First-principles data

Calculations on a (11-20)-oriented rhombohedral Nb2Ta2Hf surface (space group R-3m) (11.7 Å thick film) with r2SCAN+SOC yield a density of states within about 0.2 eV of the Fermi level of 1.398 states/eV per atom.
With HSE, we obtain for the neutral V_Tl defect in tetragonal TlRb4F5 (space group I4) (40-site supercell) a mean outward shift of the defect site's first shell of neighbours of 0.930 Å and a largest shift of a host atom of 0.930 Å.
Calculations on the (11-20) surface of Ga2AlBAs4 (space group R3m) (9.6 Å film) with HSE yield a surface energy of 0.54 J/m².
Calculations on the As_Te defect (next to 1 Cd and 3 Zn) in rhombohedral Zn4Cd3S3Te4 (space group R3m) (1-in-12 replacement) with r2SCAN+D3(BJ)-ATM (remark: doubtful) yield a net spin moment of the cell of 0.264 μB and a largest spin moment on one atom of 0.073 μB.
Calculations on the (110) surface of UAs (space group Pm-3m) (9.8 Å film) with HSEsol (remark: doubtful: the result may have an error that comes from the set-up or the analysis) yield a largest spin moment on one atom of 2.454 μB.
Calculations on a (100)-oriented monoclinic SnInSr2 surface (space group P21/m) (6.2 Å thick film) with r2SCAN+SOC (remark: doubtful: it includes the strain energy of another functional's geometry) yield a surface energy of 0.69 J/m².
Calculations on the neutral V_N defect (next to 3 In and 3 Sc) in trigonal In2Sc3YN6 (space group P-3m1) (36-atom supercell, elemental reference states) with r²SCAN yield a formation energy of 2.63 eV.
With RPA@r2SCAN, we obtain for Be2AlGaSi2N6 (space group P1) an energy of mixing from BeAlSiN3 and BeGaSiN3 in the Cc structure of 0.822 meV/atom.